With DFT-PBEsol, we obtain for tetragonal AgInSnTe$_4$ in I-4 an elastic stiffness constant C$_{44}$ of 20.00 GPa, an isotropic Poisson ratio (VRH) of 0.276, a polycrystalline longitudinal sound velocity of 2.813 km/s, a polycrystalline transverse sound velocity of 1.565 km/s, a Debye temperature derived from elastic moduli of 161.6 K and a hole conductivity effective mass (directional harmonic mean) of 0.109 m_e.

Calculations on monoclinic MgCd$_3$S$_2$TeSe in Cm with r2SCAN+D4 yield a total (electronic + ionic) dielectric constant of 8.9.